According to HSE06 on r2SCAN geometries, Tl-doped diamond (Fd-3m) with [Tl] = 2.8×10²¹ cm⁻³ (1.56 at.% on C sites) (periodic array of neutral dopants, at the undoped r2SCAN lattice, no spin-orbit coupling) (remark: not checked against measurements) has a ΔE$_{CBM}$ (doped minus undoped, host cores aligned) of 0.034 eV, a Bloch character retained by the conduction band edge of 88 %, a CBM weight on Tl of 3.4 % and a spin splitting at the bottom of the conduction band (E$_{minority}$ − E$_{majority}$) of 0.017 eV.
According to r2SCAN, the complex formed by aluminum incorporated on the hafnium sublattice and a lithium interstitial defect ($\mathrm{Al_{Hf}}$–$\mathrm{Li_{i}}$) in monoclinic hafnium oxide (charge 0) has a mean Bader charge per atom for 2 O atoms lying 1.6 Å from the defect center of -1.44 e, a q$_{Bader}$(O) for one atom 1.8 Å from the defect center of -1.42 e, a 2-atom average QTAIM charge for the lower-valued of 2 kinds of O site 2.7 Å from the defect centre of -1.42 e, a q$_{Bader}$(O) for one atom 2.7 Å from the defect center (higher of 2 distinct values at this distance) of -1.30 e, a net Bader charge of one oxygen atom located 2.8 Å from the center of the defect, for the lower-valued of 2 kinds of site there of -1.45 e and a q$_{Bader}$(O) for one atom 2.8 Å from the defect center (higher of 2 distinct values at this distance) of -1.34 e.
According to r2SCAN ΔSCF on r2SCAN+rVV10 geometries, a C atom (bonded to 2 C and S) of intact adsorbed PhSH on hydroxylated monoclinic ZrO$_{2}$ (-111) facet with 4.5 μ-OH groups per nm² (coverage 0.75 per nm²) (remark: its lab check passed, but had no case like this; at best metastable, as a reacted form is lower) has a C 1s core-level binding energy (CLBE, from the surface's pre-adsorption vacuum level, aligned to one measured peak) of 290.51 eV.
According to PBEsol, tantalum atoms randomly occupying aluminum lattice sites in copper dialuminide (CuAl$_{2}$) (space group I4/mcm) (6.2 per 100 lattice sites, or 9% of the Al sites) has a typical spacing from one tantalum atom to the closest other tantalum atom of 3.92 Å, a typical shortest Ta–Cu distance for each Ta atom of 2.66 Å, a typical shortest Ta–Al distance for each Ta atom of 2.68 Å, a typical spacing from one copper atom to the closest other copper atom of 2.40 Å, a typical shortest Cu–Al distance for each Cu atom of 2.50 Å and a typical spacing from one aluminum atom to the closest other aluminum atom of 2.71 Å.
At the r2SCAN molecular dynamics level, one impact of a neutral 5 eV H atom on rearranged configuration of F- and NH-bearing amorphous Si$_{3}$N$_{4}$ (incident along the normal, on a line that passes 1.77 Å from H 0.7 Å above the top and 1.30 Å from N at the top, slab at 0 K) (remark: one trajectory, not a mean; a learned potential made the glass) shows a H projectile depth at deepest penetration (from the topmost host atom, positive downward) of 0.45 Å, a minimum over time of the distance from the projectile to the nearest F atom of 1.36 Å, a minimum over time of the distance from the projectile to the nearest H atom of 1.39 Å, a minimum over time of the distance from the projectile to the nearest N atom of 1.41 Å, a minimum over time of the distance from the projectile to the nearest Si atom of 1.27 Å and a max. recoil energy (target Si atoms) of 0.10 eV.
According to LAK + Landauer transport, Ag solute at the Σ5 (310)[001] STGB in bcc Mo (substituting for Mo, 3.19 solute atoms per nm²) (remark: the same calculation in r2SCAN missed its lab check on pure metals' clean boundaries; may not be converged) has a solute-induced increase in specific grain boundary resistance of 0.478 fΩ m², an areal resistance of 1.18 fΩ m², an average reflection probability R of 58.3 % and a G/A (Landauer) of 0.4935 ×10¹⁵ S/m².
According to HSE06, the complex formed by zinc incorporated on the gallium sublattice and a fluorine interstitial defect ($\mathrm{Zn_{Ga}}$–$\mathrm{F_{i}}$) in α-gallium nitride (charge -1, spin 1/2, about Cs symmetry, nucleus: Ga with 4 N at 1.89 to 1.96 Å, 1.89 Å from the atom with the most spin) (remark: the isotropic part lacks core polarization) has a smallest-magnitude principal value of the ⁶⁹Ga hyperfine tensor of -97.7 MHz, an intermediate-magnitude principal value of the ⁶⁹Ga hyperfine tensor of -105 MHz and a largest-magnitude principal value of the ⁶⁹Ga hyperfine tensor of -106 MHz.
According to r2SCAN molecular dynamics, the recoil ejection of NH from the surface of AlN(10-10) with OH on all top-layer Al sites and H on all top-layer N sites, one per site (kick along the outward normal to the group NH as a whole, which has 3 N-Al bonds to the surface and whose N lies 2.25 Å below the highest atom, 0.93 nm² cell at 0 K, one trajectory after a recoil of 10.84 eV) has a Δz(NH, t = 4.67 fs) of 0.54 Å, a Δz(NH, t = 10.19 fs) of 1.06 Å, a Δz(NH, t = 17.66 fs) of 1.56 Å, a Δz(NH, t = 28.11 fs) of 2.03 Å, a Δz(NH, t = 42.34 fs) of 2.53 Å and a Δz(NH, t = 61.73 fs) of 3.01 Å.
According to r2SCAN+rVV10, Mn/Re(0001) (single adatom) (remark: this method missed its lab check on barriers) has an E$_{d}$ (hopping, easiest direction) of 0.111 eV.
According to PBEsol (partly with r2SCAN force constants) + T-matrix and Boltzmann transport, tantalum incorporated on the gallium sublattice ($\mathrm{Ta_{Ga}}$) in zinc-blende gallium antimonide (space group F-43m) (neutral, 2 unpaired electrons, 1e20 defects/cm³) (remark: the same calculation in r2SCAN missed its lab check; leaves out scattering by the defect's spin or reorientation; the host's gap nearly or wholly closes in this functional; sensitive to a small gap between the defect's levels) has a mean defect-induced phonon scattering rate at 0.5 THz of 0.25 ns⁻¹, a mean defect-induced phonon scattering rate at 1 THz of 11 ns⁻¹, a mean defect-induced phonon scattering rate at 1.5 THz of 84 ns⁻¹, a mean defect-induced phonon scattering rate at 2 THz of 51 ns⁻¹ and a mean defect-induced phonon scattering rate at 3 THz of 9.2 ns⁻¹.
At the rev-vdW-DF2 level, atomic Cl on the Co/Si-terminated CoSi(100) surface (1.3 Cl atoms/nm², most stable site) shows a vertical offset of Cl above the highest atoms of the clean substrate of 1.99 Å, a distance between Cl and the closest Si atom of 2.24 Å, a distance between Cl and the closest Co atom of 2.38 Å and a Bader net atomic charge Q(Cl) of -0.64 e.
According to HSE06, interstitial-type O defect near the boundary of non-crystalline Al$_{2}$O$_{3}$ on non-crystalline In$_{3}$GaZn$_{2}$O$_{8}$ (3.6 Å into the amorphous Al2O3 from interface 1, bonded to 1 Al + 1 In + 1 O at charge +1, bonded to 3 Al at charge -2) (remark: one site in one model; a metastable level; not converged with the cell's size; this method missed its lab check; includes rebonding) has a ΔQ = (Σ m$_{i}$ ΔR_i²)^½ between charge states -1 and -2 of 14.2 amu^½ Å.
At the PBEsol ΔSCF on r2SCAN+rVV10 geometries level, an O atom (bonded to H and C) of intact adsorbed acetic acid on bare In0.5Ga0.5As(110) (coverage 0.69 per nm²) (remark: not checked against measurements; the alloy is an ordered stand-in; less sure, as electrons probably drifted into a level that the hole pulls down) shows a XPS chemical shift of O 1s vs. O bonded to H and C in the free AcOH molecule of -1.47 eV.
According to PBE0-D3(BJ)//ωB97X-D3(BJ), the gas-phase dissociative electron attachment e⁻ + LaH(tBu)2 → La(tBu)2 + H⁻ (remark: not checked against measurements) has a thermodynamic threshold (T = 0 K) of 2.20 eV.
At the PBE0-D3(BJ)//ωB97X-D3(BJ) level, the gas-phase dissociative ionization e⁻ + Cr(CO)5(NCMe) → Cr(CO)4(NCMe) + CO⁺ + 2 e⁻ (NCMe: acetonitrile) (remark: not checked against measurements) shows a thermodynamic threshold (T = 0 K) of 15.65 eV.
At the r2SCAN level, an In atom (bonded to 5 O at 2.04 to 2.25 Å) in a-In-Zn-O (cation ratio In:Zn = 2:1) (defect-free, quenched sample 8) (remark: such values missed their lab check, which had only other elements; a learned potential made the glass) shows an indium-115 quadrupolar coupling C_Q of 217 MHz and an electric-field-gradient (EFG) asymmetry η of 0.36.